Simulation summary

At the r²SCAN+rVV10 level, Hf2TiTe4 [C2/m] shows a mean Bader charge (Hf) of 1.57 e, a mean Bader charge (Ti) of 1.26 e and a mean Bader charge (Te) of -1.10 e.
According to r2SCAN meta-GGA, Hf3Ni2Si4 [C2/m, no. 12] has an interband ε2 (3 eV) of 14 and an interband ε2 (5 eV) of 12.
According to r2SCAN meta-GGA, Pd2ZrGa [Fm-3m] has a reflectance (450 nm) of 37 %, a reflectance (550 nm) of 39 %, a reflectance (633 nm) of 37 % and a reflectance (650 nm) of 37 %.
According to r2SCAN meta-GGA, ScCuZn2 [Cmcm] has a states at the Fermi level of 0.50 per eV per atom.
At the r2SCAN meta-GGA level, BaSrGa2Ge2 [P63/mmc, no. 194] shows a states at the Fermi level per eV per atom of its element (Ba 5d) of 0.65, a states at the Fermi level per eV per atom of its element (Sr 4d) of 0.45, a states at the Fermi level per eV per atom of its element (Ga 4s) of 0.027, a states at the Fermi level per eV per atom of its element (Ga 4p) of 0.26, a states at the Fermi level per eV per atom of its element (Ge 4s) of 0.011 and a states at the Fermi level per eV per atom of its element (Ge 4p) of 0.24.
At the r2SCAN meta-GGA level, Co3Ni [P63/mmc] shows an elastic constant (C11) of 391 GPa, an elastic constant (C12) of 172 GPa, an elastic constant (C13) of 120 GPa, an elastic constant (C33) of 446 GPa and an elastic constant (C44) of 99.9 GPa.
According to r2SCAN meta-GGA, La3Pd2Ge7 [P2/m, no. 10] has an electrons per atom (filled shells, La 5d) of 2.2, a band centre from the Fermi level (filled shells, La 5d) of -2.75 eV, an electrons per atom (filled shells, La 4f) of 0.2, a band centre from the Fermi level (filled shells, La 4f) of -1.59 eV, an electrons per atom (filled shells, Pd 4d) of 9.2 and a band centre from the Fermi level (filled shells, Pd 4d) of -3.95 eV.
At the r2SCAN meta-GGA level, Sc5ZrIn2 [Pbam, no. 55] shows a bulk modulus of 70 GPa.
At the r²SCAN+U level, GdNi(SO4)(OH)3 [Pnma, no. 62] shows a largest spin moment within a sphere of 6.88 μB, a mean spin splitting in the top 1 eV of filled states of 0.007 eV, a mean spin splitting in the bottom 1 eV of empty states of 0.001 eV and a best other order less best altermagnet of 0.0 meV per magnetic atom.
According to r2SCAN meta-GGA, SrPd2Zn2 [I4/mmm, no. 139] has an electrons per atom (filled shells, Pd 4d) of 9.6, a band centre from the Fermi level (filled shells, Pd 4d) of -3.04 eV, an electrons per atom (filled shells, Zn 3d) of 10 and a band centre from the Fermi level (filled shells, Zn 3d) of -7.31 eV.
At the r2SCAN meta-GGA level, KTlZrF6 [P-31c, no. 163] shows a r2SCAN gap without the coupling of 5.25 eV.
At the r2SCAN meta-GGA level, Zr2CN [P4/mmm, no. 123] shows a mean Bader basin volume (Zr) of 11.4 Å³, a mean Bader basin volume (C) of 14.4 Å³ and a mean Bader basin volume (N) of 13.0 Å³.